1. AlN, germanium–oxygen defect pair (Ge_Al–O_N), charge -1, spin 1/2, about C1 symmetry, nucleus: N with 4 Al at 1.88 to 1.90 Å, 3.47 Å from the atom with the most spin: r²SCAN on HSE06 geometries (remark: this charge is never the stable one; in a test radical the isotropic part was over 25% off the all-electron value) isotropic hyperfine parameter A_iso of ¹⁴N 19.8 MHz, axial part b of the ¹⁴N hyperfine interaction (A∥ = a_iso + 2b) 1.58 MHz
2. GaN, interstitial molybdenum (Mo_i), charge +2, spin 1, about Cs symmetry, nucleus: N with 4 Ga at 1.99 to 2.06 Å and 1 Mo at 2.25 Å, 2.25 Å from the atom with the most spin, mean of 2 alike: DD-PBE0 on HSE06 geometries isotropic hyperfine parameter A_iso of ¹⁴N 1.66 MHz, axial part b of the ¹⁴N hyperfine interaction (A∥ = a_iso + 2b) 1.29 MHz, CQ(¹⁴N) -0.60 MHz, Voronoi spin population of the atom 0.059 electrons